| Formula | Case | Theory | Remark | Result |
|---|---|---|---|---|
| pristine Mo(110) | reaction MoCl5 → MoCl4* + Cl* at a full inhibitor layer of 1-hexyne (bound by BuCCH → C6H9* + ½ H2; 5.9 per nm²), lateral cell area 1.54 nm², under 10 Pa of gas | transition-state theory on r2SCAN+rVV10 | not checked against measurements; a structure isn't fully relaxed; from a constrained structure, not a true saddle; the adsorbed precursor is ionized, so this holds only at about one per cell; the final products' energy is unknown; the top may be a constrained point on the way into the layer; with estimated vibrations | log10 of the net rate per site in s⁻¹, ignoring competing reactions (250 °C) -21.7; log10 of the net rate per site in s⁻¹, ignoring competing reactions (400 °C) -17.1; log10 of the net rate per site in s⁻¹, ignoring competing reactions (550 °C) -14.2 |
| amorphous SiO2 with 4.1 OH per nm², carrying the product of O-H* + Mo(PhEt)2 → O-Mo(PhEt)(PhEt·H)* | reaction Mo(PhEt)(PhEt·H)* + H2 → Mo(PhEt·H)(H2)* + PhEt (with the co-reactant's H-H bond parted), lateral cell area 1.45 nm², under 10 Pa of gas | transition-state theory on rev-vdW-DF2//r2SCAN+rVV10 | not checked against measurements; a lower path may exist; a structure isn't fully relaxed; one patch of a glass that a learned potential made; the adsorbed product is no minimum; the precursor's own reaction is doubtful; the slab has a lower form; with estimated vibrations | log10 of the net rate per site in s⁻¹, ignoring competing reactions (150 °C) -17.6; log10 of the net rate per site in s⁻¹, ignoring competing reactions (250 °C) -12.8; log10 of the net rate per site in s⁻¹, ignoring competing reactions (350 °C) -9.5; log10 of the net rate per site in s⁻¹, ignoring competing reactions (450 °C) -7.1 |
| pristine Ru(0001) | reaction HfCp(NMe2)3 → C11H22HfN3* + H* (by C-H scission; HfCp(NMe2)3 = (cyclopentadienyl)tris(dimethylamido)hafnium) at a full inhibitor layer of methanethiol (bound by MeSH → CH3S* + ½ H2; 6.3 per nm²), less one molecule per cell,, lateral cell area 1.57 nm², under 10 Pa of gas | transition-state theory on r2SCAN+rVV10 | not checked against measurements; assumes that the H is carried off; the inhibitors move aside, over an unknown barrier; with estimated vibrations | log10 of the net rate per site in s⁻¹, ignoring competing reactions (150 °C) -5.1; log10 of the net rate per site in s⁻¹, ignoring competing reactions (250 °C) -5.4; log10 of the net rate per site in s⁻¹, ignoring competing reactions (350 °C) -5.7 |
| a-Al2O3 slab with 7.2 surface OH per nm² | reaction O-H* + CoCp(CO)2 → O-Co(CO)2* + CpH (CoCp(CO)2 = dicarbonyl(cyclopentadienyl)cobalt), lateral cell area 1.11 nm², under 10 Pa of gas | transition-state theory on HSE06-D3(BJ)//r2SCAN+rVV10 | r2SCAN+rVV10 missed its lab check on sticking probabilities; includes a surface proton's move; one patch of a glass that a learned potential made; the slab has a lower form | log10 of the net rate per site in s⁻¹, ignoring competing reactions (150 °C) -8.8; log10 of the net rate per site in s⁻¹, ignoring competing reactions (250 °C) -7.4; log10 of the net rate per site in s⁻¹, ignoring competing reactions (350 °C) -6.4; log10 of the net rate per site in s⁻¹, ignoring competing reactions (450 °C) -5.6 |
| a-HfO2 slab with 6.7 surface OH per nm² | reaction O-H* + HfCp2Cl2 → O-Hf(C5H5)Cl2* + CpH (HfCp2Cl2 = dichlorobis(cyclopentadienyl)hafnium) at a full inhibitor layer of (dimethylamino)trimethylsilane (bound by SiMe3(NMe2) + H* → SiC3H9* + C2H7N; 2.5 per nm²), less one molecule per cell,, lateral cell area 1.19 nm², under 10 Pa of gas | transition-state theory on r2SCAN+rVV10 | not checked against measurements; from a constrained structure, not a true saddle; one patch of a glass that a learned potential made; other bonds change too; with estimated vibrations | log10 of the net rate per site in s⁻¹, ignoring competing reactions (150 °C) -18.7; log10 of the net rate per site in s⁻¹, ignoring competing reactions (250 °C) -15.5; log10 of the net rate per site in s⁻¹, ignoring competing reactions (350 °C) -13.4 |
| Si(110) slab with one H adsorbed on each Si atom of the top layer | reaction Si-H* + SiHCl3 → Si-Cl* + SiH2Cl2, lateral cell area 1.25 nm², under 10 Pa of gas | transition-state theory on rev-vdW-DF2//r2SCAN+rVV10 | this method missed its lab check on sticking probabilities | log10 of the net rate per site in s⁻¹, ignoring competing reactions (150 °C) -18.6; log10 of the net rate per site in s⁻¹, ignoring competing reactions (250 °C) -15.0; log10 of the net rate per site in s⁻¹, ignoring competing reactions (350 °C) -12.6; log10 of the net rate per site in s⁻¹, ignoring competing reactions (450 °C) -10.8 |
| a-Ta2O5 slab with 4.7 surface OH per nm² | reaction O-[C3H9Si]* + Ru(EtCp)2 → O-Ru(EtCp)* + [C3H9Si]EtCp (Ru(EtCp)2 = bis(ethylcyclopentadienyl)ruthenium) at a full inhibitor layer of (dimethylamino)trimethylsilane (bound by SiMe3(NMe2) + H* → SiC3H9* + C2H7N; 3.9 per nm²), lateral cell area 1.27 nm², under 10 Pa of gas | transition-state theory on rev-vdW-DF2//r2SCAN+rVV10 | not checked against measurements; crowded by its periodic images; from a constrained structure, not a true saddle; one patch of a glass that a learned potential made; the final products' energy is unknown; the slab has a lower form; with estimated vibrations | log10 of the net rate per site in s⁻¹, ignoring competing reactions (150 °C) -72.8; log10 of the net rate per site in s⁻¹, ignoring competing reactions (250 °C) -59.4; log10 of the net rate per site in s⁻¹, ignoring competing reactions (350 °C) -50.2 |
| pristine W(110) | reaction HfCpCl3 → Hf(C5H5)Cl2* + Cl* (HfCpCl3 = trichloro(cyclopentadienyl)hafnium) at a full inhibitor layer of butanethiol (bound by BuSH → C4H9* + S* + ½ H2; 2.7 per nm²), less one molecule per cell,, lateral cell area 1.48 nm², under 10 Pa of gas | transition-state theory on optB88-vdW//r2SCAN+rVV10 | not checked against measurements; the product can fall back, so it assumes a further step that takes 1 s; with estimated vibrations | log10 of the net rate per site in s⁻¹, ignoring competing reactions (150 °C) 0.5; log10 of the net rate per site in s⁻¹, ignoring competing reactions (250 °C) 0.3; log10 of the net rate per site in s⁻¹, ignoring competing reactions (350 °C) -1.6 |
| amorphous WO3 with 4.1 OH/nm² (model of the native oxide on W) | reaction OH* + aniline → NHPh* + H2O, lateral cell area 1.46 nm², under 10 Pa of gas | transition-state theory on rev-vdW-DF2//r2SCAN+rVV10 | this method missed its lab check on sticking probabilities; an upper limit; from a constrained structure, not a true saddle; one patch of a glass that a learned potential made; with estimated vibrations | log10 of the net rate per site in s⁻¹, ignoring competing reactions (150 °C) -10.6; log10 of the net rate per site in s⁻¹, ignoring competing reactions (250 °C) -8.7; log10 of the net rate per site in s⁻¹, ignoring competing reactions (350 °C) -7.4; log10 of the net rate per site in s⁻¹, ignoring competing reactions (450 °C) -6.5 |
| amorphous Si3N4 with 4.3 NH2 and 4.3 NH per nm² | reaction Ru(C6H6)(chd) → Ru(C6H6)* + chd (Ru(C6H6)(chd) = (benzene)(1,3-cyclohexadiene)ruthenium), 1.16 nm² cell, gas at 10 Pa | transition-state theory on HSE06-D3(BJ)//r2SCAN+rVV10 | r2SCAN+rVV10 missed its lab check on sticking probabilities; a lower path may exist; an upper limit; from a constrained structure, not a true saddle; its edge-sharing tetrahedra may be unusually reactive; one patch of a glass that a learned potential made; the slab has a lower form; with estimated vibrations | log10 of the net rate per site in s⁻¹, ignoring competing reactions (150 °C) -21.1; log10 of the net rate per site in s⁻¹, ignoring competing reactions (250 °C) -17.2; log10 of the net rate per site in s⁻¹, ignoring competing reactions (350 °C) -14.5; log10 of the net rate per site in s⁻¹, ignoring competing reactions (450 °C) -12.6 |
| bare (100) face of TiN | reaction Ru(EtCp)2 → C14H17Ru* + H* (by C-H scission, on the surface's metal atoms; Ru(EtCp)2 = bis(ethylcyclopentadienyl)ruthenium) at a full inhibitor layer of pivalic acid (bound by tBuCOOH → C5H9O2* + ½ H2; 3.9 per nm²), lateral cell area 1.78 nm², under 10 Pa of gas | transition-state theory on optB88-vdW//r2SCAN+rVV10 | not checked against measurements; from a constrained structure, not a true saddle; its electronic state is in doubt; the final products' energy is unknown; the reference layer relaxed to a lower form; with estimated vibrations | log10 of the net rate per site in s⁻¹, ignoring competing reactions (150 °C) -28.8; log10 of the net rate per site in s⁻¹, ignoring competing reactions (250 °C) -23.5; log10 of the net rate per site in s⁻¹, ignoring competing reactions (350 °C) -19.8 |
| noncrystalline TiO2 having OH at an areal density of 4.1 per nm², plus the surface species produced by O-H* + Ru(PhEt)(Et-chd) → O-Ru(PhEt)(Et-chd·H)* | reaction Ru(PhEt)(Et-chd·H)* + H2 → RuH(PhEt)* + Et-chd·H2, lateral cell area 1.46 nm², under 10 Pa of gas | transition-state theory on optB88-vdW//r2SCAN+rVV10 | not checked against measurements; a higher saddle may lie on the way; a lower path may exist; one patch of a glass that a learned potential made; the precursor's own reaction is doubtful; the saddle may be that of another motion; with estimated vibrations | log10 of the net rate per site in s⁻¹, ignoring competing reactions (150 °C) -10.2; log10 of the net rate per site in s⁻¹, ignoring competing reactions (250 °C) -7.5; log10 of the net rate per site in s⁻¹, ignoring competing reactions (350 °C) -5.7; log10 of the net rate per site in s⁻¹, ignoring competing reactions (450 °C) -4.3 |
| hydroxylated (-111) surface of monoclinic ZrO2, with 4.5 bridging OH groups per nm² | reaction Zr(NMe2)4 → Zr(NMe2)3* + NMe2* (Zr(NMe2)4 = tetrakis(dimethylamido)zirconium) at a full inhibitor layer of (dimethylamino)trimethylsilane (bound by SiMe3(NMe2) + H* → SiC3H9* + C2H7N; 3.0 per nm²), less one molecule per cell,, lateral cell area 1.33 nm², under 10 Pa of gas | transition-state theory on HSE06-D3(BJ)//r2SCAN+rVV10 | not checked against measurements; from a constrained structure, not a true saddle; other bonds change too; the product can fall back, so it assumes a further step that takes 1 s; with estimated vibrations | log10 of the net rate per site in s⁻¹, ignoring competing reactions (150 °C) -3.4; log10 of the net rate per site in s⁻¹, ignoring competing reactions (250 °C) -4.9; log10 of the net rate per site in s⁻¹, ignoring competing reactions (350 °C) -7.4 |
| pristine Cu(111) | reaction Ru(tmm)(CO)3 → Ru(tmm)(CO)2* + CO* (Ru(tmm)(CO)3 = tricarbonyl(trimethylenemethane)ruthenium) at a full inhibitor layer of methanesulfonic acid (bound by MeSO3H → CH3SO3* + ½ H2; 5.4 per nm²), lateral cell area 1.48 nm², under 10 Pa of gas | transition-state theory on rev-vdW-DF2//r2SCAN+rVV10 | not checked against measurements; a higher saddle may lie on the way; a surface atom is drawn up, over an unknown barrier; an unconfirmed saddle; the inhibitors move aside, over an unknown barrier; the product can fall back, so it assumes a further step that takes 1 s; the reference layer relaxed to a lower form; with estimated vibrations | log10 of the net rate per site in s⁻¹, ignoring competing reactions (150 °C) -28.5; log10 of the net rate per site in s⁻¹, ignoring competing reactions (250 °C) -25.6; log10 of the net rate per site in s⁻¹, ignoring competing reactions (350 °C) -23.5 |
| pristine Pt(111) | reaction MoCl5 → MoCl4* + Cl* at a full inhibitor layer of bis(dimethylamino)dimethylsilane (bound by SiMe2(NMe2)2 → SiC6H17N2* + ½ H2; 1.2 per nm²), less one molecule per cell,, lateral cell area 1.67 nm², under 10 Pa of gas | transition-state theory on rev-vdW-DF2//r2SCAN+rVV10 | not checked against measurements; its electronic state is in doubt; the product can fall back, so it assumes a further step that takes 1 s; with estimated vibrations | log10 of the net rate per site in s⁻¹, ignoring competing reactions (250 °C) -0.9; log10 of the net rate per site in s⁻¹, ignoring competing reactions (400 °C) -0.5; log10 of the net rate per site in s⁻¹, ignoring competing reactions (550 °C) -0.3 |